Computed values

We ran PET-MAD-S 1.6 (machine-learned potential) on In<sub>2</sub>Ga<sub>3</sub>P<sub>2</sub>As<sub>3</sub> [Imm2] ((001) in-plane biaxial strain of +2%, no out-of-plane cell relaxation) and found that its lowest optical phonon at the zone centre (negative if imaginary) is 52.12 cm⁻¹.